vdW-DF-cx gives Au replacing Ir (Au_Ir) in hexagonal Zr₅Ir₃ (P6₃/mcm) (16.7% Au-doped) a density of states within about 0.4 eV of the Fermi level of 0.948 states/eV per atom.
HSE06 hybrid DFT predicts that the (010) surface plane of monoclinic InAl₄P₂As₃ (Cm) (4.0 Å thick film) has a calculated band gap of 2.70 eV.
r2SCAN meta-GGA predicts that a neutral Sr vacancy in SrInGeH (P3m1) (36-atom cell) (remark: doubtful: the moment doesn't fit the electron count, so bands are partly filled on this k-mesh) has a net spin moment of the cell of 0.750 μB and a largest spin moment on one atom of 0.087 μB.
r2SCAN meta-GGA gives the (100) surface plane of monoclinic Mg₁₃Mn (C2/m) (12.3 Å thick film) (remark: not the ground state) a mean distance to the nearest neighbour of 2.957 Å, a distance between the film's outermost nuclei of 11.37 Å and a shortest distance between two atoms of 2.867 Å.
DFT (PBEsol) gives rhombohedral Ba₂La₂CoTe₂O₁₂ (R3̄) a volume of 13.5 Å³/atom.
MS0 gives the (100) surface plane of tetragonal Ir₃Pt (I4/mmm) (7.7 Å thick film) (remark: doubtful: it includes the strain energy of another functional's geometry) a surface energy of 3.09 J/m2.
DFT (PBEsol) gives cubic IrRh₃ (Pm3̄m) a formation energy of -0.01 eV/atom.
r2SCAN meta-GGA predicts that N replacing O (N_O) (next to 3 Ir) in rhombohedral TiIr₃O₈ (R3̄) (site fraction 1/16) has a density of states within about 0.4 eV of the Fermi level of 0.405 states/eV per atom.
PBEsol+D3 gives the (100) surface plane of monoclinic Ba₂CaB₂S₆ (C2/m) (14.9 Å thick film) (remark: doubtful: it includes the strain energy of another functional's geometry) a surface energy of 0.67 J/m2.
HSE06 hybrid DFT predicts that a neutral Bi monovacancy (V_Bi) (5-fold site) in tetragonal CuHf₂Bi₃ (P4̄m2) (simulation box of 24 atoms) has a density of states within about 0.4 eV of the Fermi level of 0.405 states/eV per atom.
DFT-LDA gives the (010) surface of Li2BrI (Cm) (4.3 Å film) an electron affinity of 1.86 eV.
MACE-MPA-0 (machine-learned potential) gives tetragonal Ir₂Rh (P4/mmm) a volume of 14.3 Å³/atom.
r2SCAN meta-GGA predicts that tetragonal SrMg₂AuGa (I4mm) has a volume of 23.9 Å³/atom.
HSE03 predicts that orthorhombic InGaSSe (Pmn2₁) has a calculated widest gap near the Fermi level of 1.709 eV and a calculated gap between filled and empty levels of 1.709 eV.
r2SCAN meta-GGA gives the (001) surface of KAuS3 (C2/c) (6.9 Å film) a surface energy of 0.11 J/m2.
r2SCAN meta-GGA gives the (110) surface plane of monoclinic Sr₄Mg₃Zn₂ (C2/m) (17.0 Å thick film) a surface energy of 0.67 J/m2.
SCAN+rVV10 gives rhombohedral Pt₃Cu₄ (R3) (remark: doubtful: it includes the strain energy of another functional's geometry) a formation energy of -0.14 eV/atom.
HSE06 hybrid DFT predicts that the (100) surface plane of tetragonal Sc₄Ge₂O (I4/mmm) (10.3 Å thick film) has a density of states within about 0.2 eV of the Fermi level of 0.642 states/eV per atom.
r2SCAN meta-GGA gives tetragonal EuCu₂Ga₂ (P4/nmm) a density of states within about 0.4 eV of the Fermi level of 1.521 states/eV per atom, a spin polarisation near the Fermi level of 66.43 % and a largest spin moment on one atom of 6.796 μB.
PET-OMAD-S (machine-learned potential) gives neutral antisite Sn on the Pd sublattice (Sn_Pd) (site 1 of 3) in orthorhombic Pd₄NiCuSn₂ (Pmmm) (pure-element reservoirs, 32-atom supercell) a formation energy of 1.24 eV.
When HgO (Pnma) is measured, the formation enthalpy is -90.83 kJ/mol (yellow, orthorhombic, 298 K). r²SCAN+D3(BJ) predicts that montroydite (mercury monoxide) (Pnma) has a formation energy of -0.41 eV/atom.
HSE06 hybrid DFT predicts that the (11-20) surface of ScInAl (P-6m2) (9.3 Å film) (remark: doubtful: it includes the strain energy of another functional's geometry) has a surface energy of 0.91 J/m2.
PET-OMat-S (machine-learned potential) predicts that La2Pd4InAl (P-3m1) has a shear modulus (Hill average) of 28.07 GPa, a Young's modulus (Hill average) of 75.40 GPa, an elastic constant C11 of 133.8 GPa, an elastic constant C12 of 76.44 GPa, an elastic constant C13 of 53.31 GPa and an elastic constant C33 of 102.3 GPa.
AM05 gives In substituting for Al in Ni2Cu3Al3 (P-62m) (1 in 9) (remark: doubtful: it includes the strain energy of another functional's geometry) a substitution energy of 1.16 eV.